Simulation summary

Calculations on scandium at the barium position (ScBa) (site 1 of 2) in h-BaTiO₃ (1 in every 6 substituted) with TASK yield a theoretical largest eigenvalue gap in the neighborhood of the Fermi level of 2.833 eV and a theoretical highest occupied to lowest unoccupied eigenvalue gap of 0.000 eV. When BaTiO3 (P4mm) is measured, the band gap is 3.3 eV (n-type).